First-principles data

Sr2YAlTe5 (space group Cmc2_1)
functional: r2SCAN+rVV10 and r2SCAN
C11: 79.9 GPa
C12: 18.9 GPa
C13: 26.4 GPa
C22: 48.7 GPa
C23: 26.3 GPa
C33: 52.9 GPa

In2IrO6 (space group Pnnm)
functional: DFT-r2SCAN
magnetic moment per atom: 0.0 Bohr magnetons per atom

GdLu7O12 (space group I212121), at 300 K
functional: DFT-r2SCAN
phonon frequency below which 50% of the heat is carried for a grain size of 100 nm: 72 cm-1
phonon frequency below which 90% of the heat is carried for a grain size of 100 nm: 146 cm-1

GaAl3N4 (space group Cm)
functional: DFT-r2SCAN
remark: signs depend on the cell's orientation
piezoelectric constant e11: 0.62 C/m2
piezoelectric constant e12: -0.47 C/m2
piezoelectric constant e13: 0.00 C/m2
piezoelectric constant e15: 0.74 C/m2
piezoelectric constant e24: -0.17 C/m2
piezoelectric constant e26: -0.27 C/m2